zircon-type LuVO4 [I41/amd]; r2SCAN meta-GGA; highest phonon frequency as q → 0 including the nonanalytic term 972 cm^-1
β-manganese(II) sulfide; DFT (PBEsol); highest phonon frequency as q → 0 including the nonanalytic term 336 cm^-1; ωLO(Γ) 336 cm^-1
pyrochlore Y2Ti2O7 [Fd-3m]; BLYP; highest phonon frequency as q → 0 including the nonanalytic term 734 cm^-1
cubic zinc sulphide; DFT (PBEsol); highest phonon frequency as q → 0 including the nonanalytic term 339 cm^-1; ωLO(Γ) 339 cm^-1 [expt.: zone-centre LO phonon = 349 cm⁻¹ (zincblende, 300 K)]
ErPO4 (erbium orthophosphate) [I41/amd, no. 141]; r2SCAN, harmonic; highest phonon frequency as q → 0 including the nonanalytic term 1192 cm^-1
chalcopyrite copper gallium disulfide; r2SCAN+D4; highest phonon frequency as q → 0 including the nonanalytic term 396 cm^-1
Nb2CAs MAX phase; HSEsol (remark: the same as without the splitting, since it is a metal in HSEsol); highest phonon frequency as q → 0 including the nonanalytic term 646 cm^-1
rock-salt manganese monoxide; DFT (PBE); highest phonon frequency as q → 0 including the nonanalytic term 427 cm^-1 [expt.: zone-centre LO phonon = 552 cm⁻¹ (infrared reflectivity oscillator fit)]